DFT results

WMo3S4Se4 (space group No. 6), (001) biaxial strain, ε = -2%; HSE06@PBE; calculated minimum direct energy gap 1.482 eV
AuAlAsI (space group No. 160); GW (G₀W₀@PBE); calculated minimum direct energy gap 1.712 eV
Sc5AlN6 (space group P-6m2); HSE06+D3(BJ)-ATM; calculated minimum direct energy gap 2.645 eV
MgZnSiO4 (space group C2/m); HSE06@PBE; calculated minimum direct energy gap 5.318 eV